Within r2SCAN, ScCa2SbO6 (R3) is found to have a net magnetization of 0.00 μ_B/atom. Within r2SCAN, Ta3Ca2LiO10 (I-4m2) is found to have a net magnetization of 0.00 μ_B/atom.